With rev-vdW-DF2, we obtain for the saddle-point configuration for an inward O hop at the (Ni,Si)-terminated NiSi(010) surface (axes b < a < c, the most weakly bound atom of an adsorbed layer of 10.4 O atoms/nm² (6 per cell), with the others left on the surface, between its most stable site on the surface and that up to 2.15 Å deep) (remark: a whole plane shifted sideways, so it may depend on the slab's size) a lower transverse-mode frequency of oxygen in the rigid-lattice approximation of 316 cm-1 and a higher of the two O vibrational frequencies perpendicular to the path (host atoms fixed) of 679 cm-1.

Calculations on the TS for inward diffusion of O at Cu(100) (O loading 5.1 atoms/nm² (3 per cell), one atom—the most weakly bound—between its preferred sites ≤ 2.15 Å and 2.15–4.3 Å deep, rest of the layer on the surface) with rev-vdW-DF2 yield a lower transverse-mode frequency of oxygen in the rigid-lattice approximation of 405 cm-1 and a higher of the two O vibrational frequencies perpendicular to the path (host atoms fixed) of 579 cm-1.

With rev-vdW-DF2, we obtain for the saddle-point configuration for an inward O hop at the (Si,Ti)-terminated Ti5Si3(0001) surface (O loading 4.2 atoms/nm² (2 per cell), one atom—the most weakly bound—between its preferred sites ≤ 2.15 Å and 2.15–4.3 Å deep, rest of the layer on the surface) a lower transverse-mode frequency of oxygen in the rigid-lattice approximation of 509 cm-1 and a higher of the two O vibrational frequencies perpendicular to the path (host atoms fixed) of 517 cm-1.

Calculations on subsurface interstitial O under the Sc-terminated ScSi(010) surface (axes c < a < b, the most weakly bound atom of an adsorbed layer of 10.3 O atoms/nm² (6 per cell), with the others left on the surface, most stable site 2.15 to 4.3 Å deep) with rev-vdW-DF2 (remark: a whole plane shifted sideways, so it may depend on the slab's size) yield a wavenumber ν̃ of the lowest of three localised oxygen vibrations in a static lattice of 325 cm-1, a wavenumber ν̃ of the second highest of three localised oxygen vibrations in a static lattice of 350 cm-1 and a highest of the three vibrational frequencies of O (host atoms fixed) of 376 cm-1.

With DFT (r2SCAN), we obtain for one additional O atom incorporated in an amorphous Ta50N32O18 matrix (single cell, lowest-energy site, Ta neighbors at 2.05, 2.12, 2.14 and 2.21 Å) (remark: a most stable site has a host atom moved to another place, and a lower one may have been missed; a learned potential made the glass) a wavenumber of the lowest of three localised oxygen modes in a rigid host of 361 cm-1, a frozen-host O vibrational frequency ν2 (second of three in ascending order) of 460 cm-1 and a highest of the three O vibrational frequencies with host atoms fixed of 561 cm-1.